1. Al4AuCsGa2 [P4/mmm], (100) facet: r²SCAN+rVV10 vacuum work function 3.60 eV
2. CsSbSe2 [P2_1/c], substitutional tin impurity at the antimony site: the study of a defect (r²SCAN+rVV10, against HSE06's band edges, with one trapped carrier's self-interaction removed) defect formation energy E_f (EF at midgap, most favorable chemical potentials) 0.36 eV